First-principles data

Compound  Symmetry  Case  Functional  Remark  Semilocal ionization energy [eV]  Semi-local DFT electron affinity (EA) [eV]
(0 0 1)-oriented aluminium orthovanadate surface  C2/m, #12  -  r2SCAN+rVV10  -  7.56  4.86
(1 0 0)-oriented ordered Mg₀.₅Zn₀.₅O surface  Pna2₁, #33  -  r2SCAN+rVV10  about 0.3 eV more on a face of like energy  6.12  3.43
(0 0 1)-oriented InZn₃Cd₃MgLiS₉ surface  Pm, #6  -  r2SCAN+rVV10  -  6.80  4.88
ScVO4  C2/m  (001) surface  r2SCAN+rVV10  from the mean of two faces 0.6 eV apart  8.04  4.83
(0001)-oriented Ga₃MgOS₄Cl surface  P-3m1, #164  -  r2SCAN+rVV10  about 3.6 eV less on a face of like energy  8.63  6.96
(11-20)-oriented PbGeTeO₆ surface  P312, #149  -  r2SCAN+rVV10  -  6.96  4.30
(0 1 0)-oriented Y₂CaO₄ surface  Pnma, #62  atoms: as cut  DFT (r2SCAN)  -  4.73  0.48
LiAsTeO6  P42nm  (100) surface  r2SCAN+rVV10  -  8.67  7.10